Calculated properties

According to r²SCAN, NpTl3Li2S6 in No. 12 has a hole mass 4° off [101] of 0.58 m_e, a m*h,b of 1.3 m_e and a hole mass 11° off [10−1] of 2.4 m_e.
According to r²SCAN, FeAu4 in I4/mmm has a size of the spin moment per iron atom with spin-orbit interaction included of 3.30 μ_B and a net spin moment with SOC of 3.29 μB per formula unit.
According to r²SCAN, Ag2RhMg8 in No. 71 has a ΔHf of -0.2 eV atom⁻¹.
According to r2SCAN+U, SnCrLi4O6 in No. 5 has an effective mass of electrons in the [101] direction of 5.7 m_e, an electron effective mass along [010] of 26 m_e and an effective mass of electrons in the [10−1] direction of 37 m_e.
At the r2SCAN+rVV10 level, TaRb2Br4Cl2 in No. 12 shows a principal EFG component Vzz at the Cl site of 6.82 ×10²¹ V/m², a Cl-site field-gradient asymmetry parameter of 0.29, a Cl quadrupolar coupling constant CQ (absolute value) of 13.5 MHz and a highest Cl NQR frequency of 6.84 MHz.
At the r²SCAN level, CaNi6Ga4 in P-6m2 shows an Im ε_inter at ħω = 3 eV of 9.3 and an Im ε_inter at ħω = 5 eV of 6.9.
At the r2SCAN+rVV10 level, Ti2K6OS6 in No. 14 shows a density of states effective mass for electrons of 4.2 m_e, an effective density of states in the conduction band at room temperature of 2.2e+20 cm⁻³, an E_CB2 − E_CB1 of 0.00 eV, a valence band DOS mass of 15 m_e, a 300 K effective density of valence-band states NV of 1.4e+21 cm⁻³ and a VB1–VB2 splitting of 0.00 eV.
According to r²SCAN, CoPrSi in No. 129 has a first-neighbor distance r(Co–Si) of 2.33 angstrom and a first-neighbor distance r(Pr–Co) of 3.00 angstrom.
According to r²SCAN, GdIrGe2 in Immm has a N(EF) including spin-orbit coupling of 0.32 per eV per atom.
According to r²SCAN, Ca8Pd3Pt2 in Cmmm has a N(EF) including spin-orbit coupling of 0.32 per eV per atom.
According to r2SCAN+rVV10, ZnRhBa2 in No. 194 has a barium 5p occupation number per atom of 6.0, a mean energy of the filled barium 5p states measured from the Fermi level of -14.16 eV, a rhodium 4d occupation number per atom of 9.0, a mean energy of the filled rhodium 4d states measured from the Fermi level of -1.93 eV, a zinc 3d occupation number per atom of 10 and a mean energy of the filled zinc 3d states measured from the Fermi level of -7.28 eV.
At the r2SCAN shifted to the HSE06 gap level, Ag2Mo2O7 in P-1 shows a 589 nm refractive index for polarization 40° off the c-axis of 2.40, a n (λ = 589 nm, E at 35° to a) of 2.57 and a RI at 589 nm (vibration direction 8° from b) of 2.63.